DFT results

DFT-r2SCAN gives Na2ThF6 in P321 (remark: signs depend on the cell's orientation) an ionic contribution to the electro-optic coefficient r$_{11}$ of 0.54 pm/V and an ionic contribution to the electro-optic coefficient r$_{41}$ of 0.15 pm/V.
r2SCAN+rVV10 predicts that ordered Hg$_{0.25}$Zn$_{0.75}$Se in No. 31 has a theoretical direct gap E$_{g}$^dir of 1.12 eV and a theoretical E$_{g}$ (with SOC) of 1.02 eV.
DFT-r2SCAN predicts that LaPdAg in No. 62 has a bulk resistivity at room temperature of 29 micro-ohm cm.
HSE06 with spin–orbit coupling gives CB electrons in Al$_{2}$SiO in No. 122 a thermoelectric power at 300 K and a carrier density of 1e+18 cm⁻³ of 21 μV/K, a thermoelectric power at 300 K and a carrier density of 1e+19 cm⁻³ of 16 μV/K and a thermoelectric power at 300 K and a carrier density of 1e+20 cm⁻³ of -36 μV/K.
DFT-r2SCAN gives Ba4LaTiNb3O15 in P3m1 a maximum clamped-ion Pockels coefficient of 0.13 pm/V.
DFT-HSE06 gives Mn$_{2}$SnS$_{4}$ in No. 65 an ion-clamped dielectric constant of 6.49, an index of refraction of 2.55, a birefringence of 0.188, a below-bandgap Fresnel reflectance of 0.190 and an electronic dipole polarizability of 21.7 Å³ per formula unit.
r2SCAN+rVV10 and r2SCAN predicts that AgBi$_{5}$S$_{8}$ in No. 216 (remark: signs depend on the cell's orientation) has a piezo coefficient d14 of 9.9 pC/N.
DFT-r2SCAN predicts that BaSi$_{2}$B$_{2}$O$_{8}$ in No. 62 has an ion-clamped dielectric constant of 2.74, an ionic dielectric constant of 4.35, an index of refraction of 1.66, a birefringence of 0.011, a below-bandgap Fresnel reflectance of 0.061 and an electronic dipole polarizability of 13.3 Å³ per formula unit. As measured, it has a refractive index of 1.649 (at 589 nm, least principal value).
DFT-r2SCAN predicts that CaRu$_{2}$O$_{6}$ in No. 62 (600 K) has a κ$_{lat}$ of 3.8 W/mK, a κ$_{L}$ (isotopically pure) of 3.8 W/mK, a polycrystalline lattice thermal conductivity (100 nm grain size) of 3.2 W/mK, a lattice thermal diffusivity α$_{L}$ of 1.1 mm²/s, a heat capacity at constant volume (C$_{v}$) of 3.31 MJ/(m³ K) and a heat-capacity-weighted mean anharmonic linewidth relative to frequency (%) of 3.3.
HSE06 with spin–orbit coupling gives p-type carriers in Zn(NH$_{3}$)$_{2}$Se$_{4}$ in No. 4 a thermoelectric power at 900 K and a carrier density of 1e+18 cm⁻³ of 744 μV/K, a thermoelectric power at 900 K and a carrier density of 1e+19 cm⁻³ of 545 μV/K, a thermoelectric power at 900 K and a carrier density of 1e+20 cm⁻³ of 348 μV/K and a thermoelectric power at 900 K and a carrier density of 1e+21 cm⁻³ of 153 μV/K.
DFT-r2SCAN predicts that β-Al$_{2}$TiO$_{5}$ has a mean CLTE (100 K) of 2.2 ×10⁻⁶ K⁻¹, a mean CLTE (200 K) of 5.2 ×10⁻⁶ K⁻¹, a mean CLTE (300 K) of 6.9 ×10⁻⁶ K⁻¹, a mean CLTE (400 K) of 7.9 ×10⁻⁶ K⁻¹, a mean CLTE (500 K) of 8.5 ×10⁻⁶ K⁻¹ and a mean CLTE (700 K) of 9.1 ×10⁻⁶ K⁻¹. As measured, it has a linear thermal expansion coefficient of -1.9 10⁻⁶/K (polycrystal, 298 to 1273 K).
HSE06 with spin–orbit coupling gives Ca$_{3}$Al$_{2}$Ge$_{2}$ in No. 71 an intrinsic carrier concentration at 300 K of 2.8e+21 cm⁻³, an intrinsic carrier concentration at 600 K of 2.8e+21 cm⁻³ and an intrinsic carrier concentration at 900 K of 2.8e+21 cm⁻³.
HSE06 with spin–orbit coupling predicts that CB electrons in rhombohedral Ba$_{2}$BiTaO$_{6}$ has a maximum S²σ/τ at 300 K of 11 ×10¹⁰ W/(m K² s), a maximum S²σ/τ at 600 K of 34 ×10¹⁰ W/(m K² s) and a maximum S²σ/τ at 900 K of 55 ×10¹⁰ W/(m K² s).
HSE06 with spin–orbit coupling gives CB electrons in InSb$_{2}$S$_{4}$F in No. 12 a thermoelectric power at 600 K and a carrier density of 1e+18 cm⁻³ of -514 μV/K, a thermoelectric power at 600 K and a carrier density of 1e+19 cm⁻³ of -319 μV/K, a thermoelectric power at 600 K and a carrier density of 1e+20 cm⁻³ of -143 μV/K and a thermoelectric power at 600 K and a carrier density of 1e+21 cm⁻³ of -58 μV/K.
DFT-r2SCAN gives perovskite NdRhO$_{3}$ (300 K) a κ$_{lat}$ (a axis) of 8.3 W/mK, a LTC along the b-axis of 7.2 W/mK and a lattice thermal conductivity κ$_{l}$ in the c direction of 7.4 W/mK.
DFT-r2SCAN gives Zr$_{2}$Pt$_{2}$GaSb in No. 122 an rms thermal displacement of Zr atoms parallel to c at 298 K of 0.063 Å, a root-mean-square displacement of zirconium perpendicular to the c axis at 298 K of 0.064 Å, an rms thermal displacement of Pt atoms parallel to c at 298 K of 0.066 Å, a root-mean-square displacement of platinum perpendicular to the c axis at 298 K of 0.066 Å, an rms thermal displacement of Ga atoms parallel to c at 298 K of 0.073 Å and a root-mean-square displacement of gallium perpendicular to the c axis at 298 K of 0.077 Å.
r2SCAN with spin–orbit coupling predicts that CB electrons in Zn$_{2}$Ta$_{2}$O$_{7}$ in No. 12 has a thermoelectric power at 300 K and a carrier density of 1e+18 cm⁻³ of -545 μV/K, a thermoelectric power at 300 K and a carrier density of 1e+19 cm⁻³ of -348 μV/K, a thermoelectric power at 300 K and a carrier density of 1e+20 cm⁻³ of -164 μV/K and a thermoelectric power at 300 K and a carrier density of 1e+21 cm⁻³ of -46 μV/K.
DFT-HSE06 gives BaZrGe$_{3}$O$_{9}$ in No. 188 an ion-clamped dielectric constant of 2.97, an index of refraction of 1.72, a birefringence of 0.022, a below-bandgap Fresnel reflectance of 0.071 and an electronic dipole polarizability of 20.8 Å³ per formula unit.
DFT-r2SCAN gives Ca2InAlO5 in Cmc21 (remark: signs depend on the cell's orientation) a piezo coefficient d15 of 4.1 pC/N, a piezo coefficient d24 of 4.8 pC/N, a piezo coefficient d31 of 1.4 pC/N, a piezo coefficient d32 of -5.9 pC/N and a piezo coefficient d33 of 15.2 pC/N.
DFT-r2SCAN predicts that K3Ho(PO4)2 in P21/m (at 600 K) has a median phonon MFP for thermal transport of 5.0 nm, a median group velocity of heat-carrying phonons of 2.6 km/s and a median heat-carrier lifetime of 1.8 ps.
DFT-r2SCAN gives Ba2IrNbO6 in Fm-3m a frequency of the most intense IR-active phonon of 532 cm^-1, an I$_{IR}$ of the strongest band of 7929 km/mol, a total infrared intensity of 14107 km/mol and a largest ω$_{LO}$ among the polar modes of 701 cm^-1.
r2SCAN+U gives FeNbMoO$_{6}$ in No. 102 (remark: without LO-TO splitting) a highest phonon wavenumber at q = 0 (without LO–TO splitting) of 842 cm^-1.
DFT-r2SCAN predicts that Na$_{3}$Ca$_{3}$InP$_{4}$ in No. 186 (300 K) has a κ$_{lat}$ (a axis) of 0.95 W/mK, a LTC along the b-axis of 0.95 W/mK and a lattice thermal conductivity κ$_{l}$ in the c direction of 1.4 W/mK.
DFT-r2SCAN gives RuSi4P4 in P1 a most intense Raman peak of 256 cm^-1, a percent area of the most intense Raman band of 20, a scattering efficiency of the strongest Raman line of 1300 ×10⁻⁹ per cm per sr, a spectrally integrated Raman efficiency (all bands) of 6400 ×10⁻⁹ per cm per sr and an average electronic contribution to the dielectric constant of 13.46.